According to r²SCAN, Ga1 Mg2 P4 V1 in I-4, no. 82 has a volume of 22.0 Å³ per atom.
According to HSE06@PBE, BaAl2SnO6 in I-42m has a calculated smallest direct gap of 2.287 eV.